ordered La₄Sn₀.₅Ge₂.₅ in I-4 | r²SCAN | La–Ge nearest-neighbor distance 3.08 Å | La–Sn nearest-neighbor distance 3.19 Å
Rh₆Nb₃Zr in P2₁/m | r²SCAN | Nb–Rh nearest-neighbor distance 2.66 Å | nearest-neighbour Rh–Rh distance 2.69 Å | Zr–Rh nearest-neighbor distance 2.73 Å
MgTiB4 in P6/mmm | r²SCAN | nearest-neighbour B–B distance 1.75 Å | Ti–B nearest-neighbor distance 2.37 Å | Mg–B nearest-neighbor distance 2.52 Å
Pt₂Pd₈Mo in P-1 | r²SCAN | Mo–Pt nearest-neighbor distance 2.68 Å | nearest-neighbour Pd–Pd distance 2.70 Å | Pd–Pt nearest-neighbor distance 2.72 Å
Nb6RuPt in Pm-3 | r²SCAN | nearest-neighbour Nb–Nb distance 2.56 Å | Nb–Ru nearest-neighbor distance 2.88 Å | Nb–Pt nearest-neighbor distance 2.89 Å
NaSbH2Cl8 in C2/m | r2SCAN+rVV10 | H–Cl nearest-neighbor distance 1.30 Å | Sb–Cl nearest-neighbor distance 2.37 Å | Na–Cl nearest-neighbor distance 2.76 Å
In₃Au₄Ca₂ in Cmce | r²SCAN | Au–In nearest-neighbor distance 2.72 Å | Ca–Au nearest-neighbor distance 3.14 Å
Ti₅Ge₂As₂ in Cmce | r²SCAN | nearest-neighbour Ge–Ge distance 2.55 Å | Ti–As nearest-neighbor distance 2.58 Å
MnRbTe₂ in I-4m2 | r2SCAN+rVV10 | Mn–Te nearest-neighbor distance 2.65 Å | Rb–Te nearest-neighbor distance 3.74 Å
NiTe₄O₁₂ in P1 | r2SCAN+U | Te–O nearest-neighbor distance 1.86 Å | Ni–O nearest-neighbor distance 2.02 Å
Nb₅HfC₆ in C2/m | r²SCAN | Nb–C nearest-neighbor distance 2.24 Å | Hf–C nearest-neighbor distance 2.26 Å
NdNaCs₂Br₆ in Fm-3m | r2SCAN+rVV10 | Na–Br nearest-neighbor distance 2.83 Å | Nd–Br nearest-neighbor distance 2.86 Å | Cs–Br nearest-neighbor distance 4.02 Å
Ba2CeBe2As4 in C2/m | r2SCAN+rVV10 | Be–As nearest-neighbor distance 2.32 Å | Ce–As nearest-neighbor distance 2.87 Å | Ba–As nearest-neighbor distance 3.28 Å
Rb2BeGeCl6 in R3m | r2SCAN+rVV10 | Be–Cl nearest-neighbor distance 1.92 Å | Ge–Cl nearest-neighbor distance 2.35 Å | Rb–Cl nearest-neighbor distance 3.44 Å
YTb₂Cs₃Se₆ in C2/m | r2SCAN+rVV10 | Tb–Se nearest-neighbor distance 2.89 Å | Y–Se nearest-neighbor distance 2.89 Å | Cs–Se nearest-neighbor distance 3.56 Å
InSnBi2 in P4/mmm | r2SCAN+rVV10 | In–Bi nearest-neighbor distance 3.34 Å | Sn–Bi nearest-neighbor distance 3.34 Å
GaPd₆Mg in Cmmm | r²SCAN | Pd–Ga nearest-neighbor distance 2.53 Å | Mg–Pd nearest-neighbor distance 2.70 Å
Ga₁₁Y₃ in Immm | r²SCAN | nearest-neighbour Ga–Ga distance 2.47 Å | Y–Ga nearest-neighbor distance 3.09 Å
Sr2Ca6IrAu in Fm-3m | r²SCAN | Ca–Ir nearest-neighbor distance 2.78 Å | Ca–Au nearest-neighbor distance 2.97 Å | Sr–Ca nearest-neighbor distance 4.07 Å
PuNaK₂Br₆ in P2₁/c | r2SCAN+rVV10 | Pu–Br nearest-neighbor distance 2.85 Å | Na–Br nearest-neighbor distance 2.90 Å | K–Br nearest-neighbor distance 3.26 Å
PtMg₂LaSi in I4mm | r²SCAN | Pt–Si nearest-neighbor distance 2.42 Å | Mg–Pt nearest-neighbor distance 2.70 Å | La–Si nearest-neighbor distance 3.22 Å
GaIn₂Ba₂ in C2/m | r²SCAN | In–Ga nearest-neighbor distance 2.70 Å | Ba–Ga nearest-neighbor distance 3.53 Å | Ba–In nearest-neighbor distance 3.56 Å
NiBe in Pm-3m | r²SCAN | Ni–Be nearest-neighbor distance 2.24 Å
Ac6PuO12 in R-3 | r2SCAN+U | Pu–O nearest-neighbor distance 2.10 Å | Ac–O nearest-neighbor distance 2.44 Å